| Compound | System | Functional | Remark | Indium-115 quadrupolar coupling C_Q [MHz] | Asymmetry parameter of the nuclear quadrupole interaction |
|---|---|---|---|---|---|
| amorphous ternary oxide containing indium and gallium in a mole ratio of 1 to 2 | In atom (with a share of the trapped electrons; neighbours O at 2.10, 2.10 and 2.14 Å; nearest metal Ga at 2.54 Å; 4.96 Å from the defect) at interstitial H (charge -1; as a hydroxyl; nearest metals Ga at 2.4 Å, Ga at 2.4 Å, Ga at 2.5 Å, In at 2.6 Å and Ga at 3.1 Å) | r2SCAN | such values missed their lab check, which had only other elements; a learned potential made the glass; metals trap two of the electrons, and in HSE06 such forms are almost never as stable as charge +1; includes a lasting rearrangement of the glass | -315 | 0.77 |